With DFT-HSE06, we obtain for K2CuTaS4 in Fddd a computed min. direct gap of 3.52 eV and a computed band gap in the presence of spin-orbit coupling of 3.39 eV.
With r2SCAN+U, we obtain for Co8InO4(PO4)3F4 in P1 a D_calc of 4.56 g/cm^3 and an energy above the convex hull of competing phases of 109 meV/atom.
With DFT-r2SCAN, we obtain for Y3Se4 in I4/mmm a D_calc of 5.17 g/cm^3, an energy above the convex hull of competing phases of 40 meV/atom, a cohesive energy of the solid of 5.35 eV per atom and a Fermi-level density of states of 0.25 per eV per atom.
With DFT-r2SCAN, we obtain for a neutral N vacancy in ZrTiN2 in R-3m (N-rich) a formation enthalpy of 3.24 eV.
With r2SCAN+rVV10, we obtain for PbSi7 in P-43m a magnetic moment per atom of 0.00 μB per atom.
Calculations on LuIn7Al24P32 in P-43m with r2SCANh yield a ΔH_f of -0.68 eV per atom.
With G0W0 with spin-orbit coupling, we obtain for MgZnSe2 in P-4m2 a computed band gap of 3.46 eV.
With DFT-r2SCAN, we obtain for BiAl53N54 in R3 a D_calc of 3.49 g/cm^3, an energy above the convex hull of competing phases of 41 meV/atom and a cohesive energy of the solid of 5.74 eV per atom.
Calculations on HoZrN2 in R-3m with DFT-r2SCAN yield a D_calc of 9.09 g/cm^3, an energy above the convex hull of competing phases of -7 meV/atom and a Fermi-level density of states of 0.23 per eV per atom.
Calculations on ScSbO4 in Cmmm with DFT-HSE06 yield a computed band gap of 3.50 eV.
Calculations on BaAg2SnS4 in I222 with DFT-r2SCAN yield a D_calc of 4.90 g/cm^3, an energy above the convex hull of competing phases of -45 meV/atom and a cohesive energy of the solid of 3.77 eV per atom. Experiment gives BaAg2SnS4 (I222) a density of 4.99 g/cm³ (orthorhombic, single crystal, X-ray density).
With DFT-r2SCAN, we obtain for BaY2F8 in C2/m a G of 38 GPa and a modulus of elasticity of 99 GPa.